Compound, Space group, System, Functional, Remark, Result
VTe5, Cmcm, -, r2SCAN+rVV10, -, layer thickness between outermost atomic planes 4.99 Å; bulk interlayer spacing 7.19 Å; shortest interlayer contact 4.25 Å
Au3 Zn1, "Cmce, No. 64", "gold–zinc anti-site defect pair, charge: 0", DFT-r2SCAN, -, ΔE for site exchange of a nearby atom pair 0.38 eV
B1 Cu2 Ga1 S4, "I-4, No. 82", electron self-trapping, DFT-r2SCAN, no self-trapped carrier was found, E_trap 0.00 eV
Bi1 Ga2 S4, "P4/nnc, No. 126", "selenium-for-sulfur substitution (Se_S), in the growth that favours it most", r2SCAN with HSE06 band edges, further charges may be stable, defect formation energy of the 0 charge state for EF at the valence band edge 0.03 eV
Fe2Mn0.25V0.75Al, Fm-3m, random alloy, DFT-r2SCAN, "HSE06's gap comes out narrower than the semilocal one, so one of them is wrong", volume per atom 11 Å3/atom
Ga2SbAs, I-42d, "(110) surface, ending in Ga over SbAs, from the bulk band edges", DFT-HSE06, -, IP 5.0 eV
Ba2 Se4 Si1, "P21/m, No. 11", "hydrogen in an interstitial position (H_i), in the growth that favours it most", r2SCAN+rVV10 with HSE06 band edges, -, defect formation energy of the +1 charge state for EF at the valence band edge 0.33 eV; defect formation energy of the -1 charge state for EF at the valence band edge 3.50 eV
Ba3 O6 Y2, "I4/mmm, No. 139", magnesium-for-yttrium substitution (Mg_Y), r2SCAN with HSE06 band edges, -, (0/-1) defect level above the top of the valence band 0.91 eV; (0/-1) defect level below the bottom of the conduction band 3.08 eV
La2Ag3InGa4, P-4m2, "(100) surface, ending in LaAgInGa2 over LaAg2Ga2", DFT-r2SCAN, -, electron work function 4.0 eV
Ag3Sn2Si3P6, I-43m, Ag vacancy, DD-RSH-CAM, -, (0/-1) defect level above the top of the valence band 0.02 eV; (0/-1) defect level below the bottom of the conduction band 0.38 eV
S1 Se3 Zn4, "P-43m, No. 215", sulfur-on-zinc antisite defect (S_Zn), DD-RSH-CAM, -, (+2/+1) defect level above the top of the valence band 0.34 eV; (+2/+1) defect level below the bottom of the conduction band 2.87 eV; (+1/0) defect level above the top of the valence band 0.78 eV; (+1/0) defect level below the bottom of the conduction band 2.44 eV; (0/-1) defect level above the top of the valence band 2.08 eV; (0/-1) defect level below the bottom of the conduction band 1.14 eV
Ag1 O2 Pt1, "P2/m, No. 10", -, r2SCAN with HSE06 band edges, -, p-type pinning level above the valence band edge -0.12 eV; depth of the n-type pinning level below EC 0.40 eV
(001) Ca6 Ga2 O1 surface, "P21/c, No. 14", terminated by 2 Ca over O, DFT-r2SCAN, -, electron work function 3.0 eV
Cu2 Hg1 In2 S5, "Cm, No. 8", lanthanum-for-mercury substitution (La_Hg), DFT-HSE06, -, (+1/0) defect level above the top of the valence band 0.74 eV; (+1/0) defect level below the bottom of the conduction band 0.00 eV
MgTi3V5O16, P1, -, DFT-r2SCAN, -, magnetic moment per atom 0.3 μ_B/atom
Ca2Pd3Ge, R-3m, "(01-12) surface, ending in half a plane of PdGe over Ca", DFT-r2SCAN, -, half the trace of the surface stress tensor (tensile positive) 1.6 N/m
(011) La1 O12 Y7 surface, "I212121, No. 24", "terminated by O over YO, from the bulk band edges", DFT-r2SCAN, -, IP 4.9 eV
(010) N8 Si6 Sr1 surface, "Imm2, No. 44", "terminated by 2 N over N, from the bulk band edges", DFT-r2SCAN, -, electron affinity (EA) 2.4 eV
(101) Fe1 In3 O10 Ti2 surface, "P21, No. 4", terminated by O over 2 O, r2SCAN+U, -, out-of-plane displacement of outer oxygen atoms (positive away from the slab centre) 0.03 Å
Ge1 Mn1 Nb1, "P-62m, No. 189", "neutral vacancy on the germanium sublattice (V_Ge), site 1a at 0 0 0, Ge-rich", DFT-r2SCAN, -, defect formation enthalpy ΔHf 2.4 eV
HfxZr1−xN (x = 0.5), "Fm-3m, No. 225", disordered solid solution, DFT-r2SCAN, -, E_form -1.9 eV per atom
alpha-CuNb2O6, -, -, DFT-r2SCAN, -, magnetic moment per atom 0.0 μ_B/atom
BaF4, P21/m, "(011) surface, ending in half a plane of F over half a plane of F and F, from the bulk band edges", DFT-HSE06, -, electron affinity (EA) 6.3 eV
Nb2 Pd3 Se8, "Pbam, No. 55", "niobium-on-palladium antisite defect (Nb_Pd), site 4g at 0.14 0.28 0, in the growth that favours it most", r2SCAN with HSE06 band edges, -, defect formation energy of the +2 charge state for EF at the valence band edge 0.08 eV; defect formation energy of the +1 charge state for EF at the valence band edge 0.16 eV; defect formation energy of the 0 charge state for EF at the valence band edge 1.07 eV; defect formation energy of the -1 charge state for EF at the valence band edge 2.35 eV